DFT results

Ga2 Se4 Sn1 (space group Cccm) by HSE06 with spin–orbit coupling => electrical conductivity per relaxation time σ/τ of the undoped material at 900 K 4.5e-05 ×10¹⁸ per Ω m s
rhombohedral BaTiO3 (11-20)/orthorhombic InGaN2 (100) [wurtzite (11-20)] by r²SCAN+rVV10 => interface dipole -1.46 eV
Br7 Fe2 Rb2 (space group P1) by r²SCAN+U+rVV10 => calculated E_g^dir 0.99 eV
Al2 Cu2 S1 Se3 (space group C2) by DFT (r2SCAN) (remark: signs depend on the cell's orientation) => SHG coefficient d16 2.72 pm/V, SHG coefficient d14 1.17 pm/V, SHG coefficient d23 -0.45 pm/V
Ca3 Sr1 Te4 (space group Cmmm), Mn-on-Ca substitution, 2b site (0.5, 0, 0), under growth conditions most favorable to the defect by r²SCAN+rVV10 with HSE06 band edges => formation energy at the VBM for charge state +2 0.68 eV, formation energy at the VBM for charge state +1 0.36 eV, formation energy at the VBM for charge state 0 0.42 eV
Mn4 Nb1 Ni15 (space group P4/mmm) by r²SCAN with spin–orbit coupling => orbital moment per Nb atom (M ∥ c) 0.001 Bohr magnetons, μ_orb of Nb (spins ∥ a) 0.002 Bohr magnetons
Sc6FeSb2 (space group P-62m) by r²SCAN with spin–orbit coupling => magnetocrystalline anisotropy K -0.13 MJ/m³, anisotropy energy E_ani -0.16 meV per magnetic atom
Ga1 In1 O7 Zn4 (space group P6_3/mmc), electron transport by r²SCAN with spin–orbit coupling => S at carrier concentration 1e+20 cm⁻³ and T = 900 K -93 μV/K
Bi1 Br1 Sb1 Se1 (space group R-3m) by r²SCAN+rVV10 => DOS at the Fermi level (SOC included) 0.10 per eV per atom
As1 Cu1 O5 Ru1 (space group P-1) by DFT (r2SCAN) => separation of the two highest valence bands in the VBM spin channel 0.07 eV
Hf1 Sc1 Zn2 (space group P4/mmm) by DFT (r2SCAN) => shortest Hf–Zn bond length 2.86 Å, shortest Sc–Zn bond length 2.86 Å
Au1 Mg4 Sn2 (space group Cmmm) by DFT (r2SCAN) => Au-site V_zz -17.4 ×10²¹ V/m², EFG asymmetry parameter η at the Au site 0.58, unsigned quadrupole coupling constant (QCC) of Au 231 MHz, highest NQR transition frequency for Au 122 MHz
C3 La2 Mn2 (space group C2/m) by r²SCAN with spin–orbit coupling => Mn orbital moment for magnetization along [−0.35 0 1] -0.001 Bohr magnetons, Mn orbital magnetic moment (spin quantization axis along b) 0.004 Bohr magnetons
Cu1 Hf4 Ir3 (space group I4/mmm) by DFT (r2SCAN) => EFG asymmetry parameter η at the Hf site 0.23
CuCoIrO6 (space group P-1) by r²SCAN+U => Ir-site V_zz 12.4 ×10²¹ V/m², EFG asymmetry parameter η at the Ir site 0.39
La8AuZn2 (space group C2/m), 197Au Mössbauer spectrum by DFT (r2SCAN) => Au quadrupole splitting -0.62 mm/s, Au-site V_zz -5.84 ×10²¹ V/m², EFG asymmetry parameter η at the Au site 0.16
BaZnO2 (space group P3121), Al on Zn's site, in the growth that favours it most by r²SCAN with HSE06 band edges (remark: further charges may be stable) => energy of defect formation with the Fermi level at the gap centre -0.47 eV
Mg8 Ru1 Sn2 (space group Immm) by DFT (r2SCAN) => universal anisotropy 2.0
köttigite (Zn3(AsO4)2·8H2O), temperature: 300 K by r²SCAN+rVV10 => percentage of the inverse lifetime of heat-carrying phonons due to four-phonon collisions 6, 100 × κ_C/(κ_P + κ_C) 16
Cs2 Ni3 S4 (space group P6_3/mmc), Li interstitial by hybrid DFT (HSE06) (remark: further charges may be stable) => (+/0) charge transition level above the VBM 1.68 eV, (+/0) charge transition level below the CBM 0.70 eV
At2 Au1 Rb3 (space group Immm), 197Au Mössbauer spectrum by r²SCAN+rVV10 => Au quadrupole splitting 0.18 mm/s, Au-site V_zz 1.74 ×10²¹ V/m², EFG asymmetry parameter η at the Au site 0.16
Cu2 Hg1 S3 Si1 Te1 (space group Cm), N-on-S substitution, Wyckoff position 2a (0.89, 0, 0.73) by hybrid DFT (HSE06) (remark: further charges may be stable) => (0/−) charge transition level above the VBM 0.52 eV, (0/−) charge transition level below the CBM 0.69 eV
Ag3 Au4 In1 (space group I4/mmm), 197Au Mössbauer spectrum by DFT (r2SCAN) => Au quadrupole splitting 0.62 mm/s, Au-site V_zz 5.08 ×10²¹ V/m², EFG asymmetry parameter η at the Au site 0.98
Co1 Mg2 Sc3 (space group Cmmm) by r²SCAN with spin–orbit coupling => μ_orb of Co (spins ∥ a) 0.038 Bohr magnetons
Cu1 La3 O2 S3 (space group Pnma), S on the O site, 4c site (0.23, 0.25, 0.99), most favorable growth conditions for this defect by r²SCAN with HSE06 band edges => energy of defect formation with the Fermi level at the gap centre 1.35 eV
Al2 Ba3 F12 (space group Pnnm), Si-on-Al substitution, in the growth limit that most favours this defect by r²SCAN with HSE06 band edges => energy of defect formation with the Fermi level at the gap centre -0.24 eV
Au1 Sr2 Te1 (space group Cmcm), 197Au Mössbauer spectrum by r²SCAN+rVV10 => Au quadrupole splitting 1.31 mm/s, Au-site V_zz 11.1 ×10²¹ V/m², EFG asymmetry parameter η at the Au site 0.88
Au1 Cu1 Ga2 O4 (space group P-6m2), Ba-on-Au substitution, in the growth limit that most favours this defect by r²SCAN with HSE06 band edges (remark: further charges may be stable) => energy of defect formation with the Fermi level at the gap centre 2.42 eV
cubic SiC2N4 (100)/trigonal CdAs2O6 (10-12) by r²SCAN+rVV10 => work of separation 0.67 J/m²
SrBr2 (space group Pnma), holes by HSE06 with spin–orbit coupling => (PF/τ)_max (600 K) 20 ×10¹⁰ W/(m K² s), (PF/τ)_max (900 K) 23 ×10¹⁰ W/(m K² s)
Al1 N2 Sc1 (space group Pmc2_1), Mg-on-Sc substitution, in the growth limit that most favours this defect by r²SCAN with HSE06 band edges => energy of defect formation with the Fermi level at the gap centre -0.25 eV
Be2 Mn1 (space group P6_3/mmc) by r²SCAN with spin–orbit coupling => Mn orbital magnetic moment (spin quantization axis along [120]) 0.007 Bohr magnetons, μ_orb of Mn (spins ∥ a) 0.013 Bohr magnetons